crystal	space group	functional	result
monoclinic ordered PtGe0.125Si0.875	Pm, #6	DFT-r2SCAN	density of electronic states g(E) within roughly 0.4 eV on either side of the Fermi level 0.236 states/eV per atom
MnFe3	P4/mmm	WC	density of electronic states g(E) within roughly 0.2 eV on either side of the Fermi level 1.022 states/eV per atom; avg. Fermi velocity vF 2.499 10⁵ m/s; spin polarization around the Fermi energy 42.11 %; highest spin magnetic moment among all atomic sites 2.280 μ_B
monoclinic LaYTa2O8	P2, #3	DFT-PBE	formation energy -3.26 eV per atom
orthorhombic ordered ZrGe0.5Si0.5O4	Cmmm, #65	DFT-PBE	ρ 5.174 g/cm³; mean NN distance 1.892 angstrom; lattice constant a 6.507 angstrom; b 6.670 angstrom; c-axis lattice parameter 6.080 angstrom; mean distance d_avg of the 6 nearest atoms from the Ge site 1.966 angstrom